Computed values

| Formula | Symmetry | Case | Method | Remark | Rigid ΔW_sep per Ir atom (doped minus pure crystal) [eV] | Ideal cleavage strength (rigid separation, estimated at the opening where the r2SCAN stress peaks) [GPa] | Relative change in maximum cleavage stress with respect to the pristine crystal, estimated at the separation where the r²SCAN traction peaks [%] |
|---|---|---|---|---|---|---|---|
| titanium nitride (TiN) | Fm-3m | (100) cleavage through a layer of substitutional Ir on Ti sites, 2.79 Ir/nm² (1 per 4 in-plane primitive cells), charge-neutral cell, cleaved between planes 2.12 Å apart, Ti and N in the outermost layer of both faces | r2SCAN+rVV10 on r2SCAN geometries | not checked against measurements | -1.29 | 31.0 | -8.7 |